Calculated properties

With HSE06+D3, we obtain for a sheet of HfS2 (R-3m) (1 layer) an E_vac − E_CBM of 4.90 eV.
With r2SCAN+rVV10, we obtain for a (110)-oriented cubic barium fluoride surface (film thickness 10.9 Å) an E_vac − E_CBM of 0.40 eV.
Calculations on a (11-20)-oriented rhombohedral Zn4CdS2Se3 surface (R3m) (film thickness 6.0 Å) with HISS yield an E_vac − E_CBM of 3.38 eV.
Calculations on a (11-20)-oriented trigonal Sn2SrTe3 surface (P-3m1) (film thickness 9.0 Å) with HISS yield an E_vac − E_CBM of 2.94 eV.
Calculations on a 2D form of monoclinic At2Br (C2) (3-layer slab) with rev-vdW-DF2 yield an E_vac − E_CBM of 5.20 eV.
With LDA, we obtain for a (110)-oriented orthorhombic AlInAsSb surface (Pmn2_1) (film thickness 3.7 Å) an E_vac − E_CBM of 3.72 eV.
Calculations on the (010) surface of MgCd2O3 (Cc) (15.6 Å film) with LDA yield an E_vac − E_CBM of 5.01 eV.
Calculations on a (10-10)-oriented β-strontium cyanamide surface (film thickness 3.4 Å) with r2SCAN yield an E_vac − E_CBM of 2.33 eV.
Calculations on the (11-20) surface of FrScSe2 (P63/mmc) (4.0 Å film) with vdW-DF2 yield an E_vac − E_CBM of 2.73 eV.
Calculations on a (11-20)-oriented trigonal ZnBeTe2 surface (P3m1) (film thickness 6.2 Å) with PBEsol yield an E_vac − E_CBM of 3.86 eV.
With r2SCAN+rVV10, we obtain for a (101)-oriented tetragonal TlNaO2 surface (I4_1/amd) (film thickness 8.5 Å) an E_vac − E_CBM of 3.53 eV.
With TASK, we obtain for a sheet of GaSF (R3m) (2 layers) (remark: doubtful) an E_vac − E_CBM of 2.41 eV.